| compound | system | method | remark | change in transition-state energy from the clean surface, with both energies relative to the gas [eV] |
|---|---|---|---|---|
| reaction MoO2(acac)2* + O* → MoO2(acac)* + CH3C(O)2CHC(CH3)O* on Mo(321) precovered with 7.8 O per nm² | 1.67 nm² cell, acac: acetylacetonate | optB88-vdW//rev-vdW-DF2 | the same calculation in rev-vdW-DF2 missed its lab check on clean surfaces' barriers; the clean surface was searched harder than the layer; only an estimate, as no saddle converged; it binds differently on the clean surface; the clean surface's cell may differ in width; the clean surface's value is doubtful | 4.13 |